Formula	Space group	System	Method	Remark	Result
(1 1 0) CaSc4Pd5 surface	No. 123	film thickness 7.0 Å	DFT (r2SCAN)	-	work function 3.46 eV
La3Rh2Ag2Ge4	No. 71	Pt replacing Ag, on 1 of 6 sublattice sites	HISS	-	density of states within about 0.4 eV of the Fermi level 0.404 states/eV per atom
Cu11In9	P2/m	-	DFT (r2SCAN)	-	lattice constant a 7.358 Å; lattice constant b 4.342 Å; lattice constant c 10.40 Å
Sr3V2AsO7	No. 8	close dopant pair	r2SCAN-L	doubtful: it includes the strain energy of another functional's geometry	interaction energy of the pair (negative for attraction) -2.245 eV
ordered Cs0.5K1.5TeCl4I2	No. 115	-	hybrid DFT (HSE06)	doubtful: it includes the strain energy of another functional's geometry	energy of mixing from Cs2TeCl4I2 and K2TeCl4I2 in the I4/mmm structure 2.236 meV/atom
HfTi2B4	Immm	V substituting for Ti, 1 in 10	hybrid DFT (HSE06)	-	substitution energy 0.14 eV
Cd4Zn3Te7	Imm2	neutral Cu interstitial, 28-atom cell	rMS-RPBEl	doubtful: the moment doesn't fit the electron count, so bands are partly filled on this k-mesh	theoretical gap between filled and empty levels 0.000 eV
InGaBi2	C2/m	(110) surface, 8.5 Å film	hybrid DFT (HSE06)	-	work function 4.05 eV